Simulation summary

| Formula | Symmetry | Functional | Magnetic moment per atom [μB per atom] |
|---|---|---|---|
| orthorhombic Nb-Mo-Mn compound Nb2MoMn | Pmma | r2SCAN meta-GGA | 0.0 |